ordered Zr3Se1.5S0.5 [Amm2, #38]
functional: rVV10
formation energy from the elements: -1.08 eV atom⁻¹

Zr3Ti2NbN6 [P3m1]
functional: r²SCAN
formation energy from the elements: -1.77 eV atom⁻¹

B4AsP3 [P-43m, #215]
functional: RPA@r²SCAN
formation energy from the elements: -0.41 eV atom⁻¹

LaSc2Ni [P4/mmm, #123]
functional: r²SCAN
formation energy from the elements: -0.19 eV atom⁻¹

NiCd [Pnma, #62]
functional: GGA-PBEsol
formation energy from the elements: 0.08 eV atom⁻¹

Hf2ZrRh [P4/mmm, #123]
functional: GGA-PBEsol
formation energy from the elements: -0.44 eV atom⁻¹

TiWP [Pmmn]
functional: MS-B86bl
remark: doubtful: it includes the strain energy of another functional's geometry
formation energy from the elements: -0.58 eV atom⁻¹

Pb5Se3Te2 [Immm]
functional: r²SCAN
formation energy from the elements: -0.59 eV atom⁻¹

LaCo2BGe [I4mm, #107]
functional: GGA-PBEsol
formation energy from the elements: -0.52 eV atom⁻¹

MgRuPb2O6 [C2/m, #12]
functional: GGA-PBEsol
formation energy from the elements: -1.41 eV atom⁻¹

Hf3NbN4 [Pmm2, #25]
functional: GAM
remark: doubtful: it includes the strain energy of another functional's geometry
formation energy from the elements: -0.58 eV atom⁻¹

HfZrO4 [I41/a]
functional: DFT-LDA
remark: doubtful: it includes the strain energy of another functional's geometry
formation energy from the elements: -3.86 eV atom⁻¹

V2MoRu [P4/mmm, #123]
functional: GGA-PBEsol
formation energy from the elements: -0.26 eV atom⁻¹

Ti2HgI3Br [Cm, #8]
functional: revTPSS
remark: doubtful: it includes the strain energy of another functional's geometry
formation energy from the elements: -0.77 eV atom⁻¹

Ni5SiP [P4/mmm]
functional: PET-OMat-S (machine-learned potential)
formation energy from the elements: -0.49 eV atom⁻¹

ordered In0.4Ga0.4Al0.2P [Imm2, #44]
functional: GGA-PBEsol
formation energy from the elements: -0.34 eV atom⁻¹

RhAl3 [Pm-3n]
functional: GGA-PBEsol
formation energy from the elements: -0.59 eV atom⁻¹

Heusler ZrPd2Al [Fm-3m]
functional: revTPSS
formation energy from the elements: -0.80 eV atom⁻¹

Ag3ScIn2Se6 [C2/m, #12]
functional: HSE
formation energy from the elements: -0.70 eV atom⁻¹

TaNb2P5 [Cmc21, #36]
functional: PET-OMat-S (machine-learned potential)
formation energy from the elements: -0.36 eV atom⁻¹

LaCo2SiGe [I4mm]
functional: DFT-LDA
remark: doubtful: it includes the strain energy of another functional's geometry
formation energy from the elements: -0.73 eV atom⁻¹

HfZrTa2Si2 [I4mm]
functional: r²SCAN+SOC
formation energy from the elements: -0.73 eV atom⁻¹

Lu3Si2N3O4 [I-4m2]
functional: HSE
formation energy from the elements: -2.28 eV atom⁻¹

Rh3Ge2 [P-3m1, #164]
functional: GAM
formation energy from the elements: -0.59 eV atom⁻¹